DFT results

When an unsupported (001) slab of rutile TiO2 (space group P42/mnm) containing 10 cation layers (2×2 cell, with 2 H2O taken up on each face per 84 Å² cell) is calculated with PBEsol on r²SCAN+rVV10 geometries (remark: not checked against measurements; these methods wrongly put other TiO2 phases below rutile), the excess energy over bulk rutile (space group P42/mnm) and isolated H2O at 0 K is 218.3 meV per cation.